{"formula": "monoclinic ordered Zr₀.₅Ti₀.₅I₂.₅Br₀.₅", "sg": "Cm", "xc": "r2SCAN", "remark": "doubtful: it includes the strain energy of another functional's geometry", "alloy formation enthalpy from the Amm2 parent compounds Zr₂I₅Br and Ti₂I₅Br [meV per atom]": -13.14}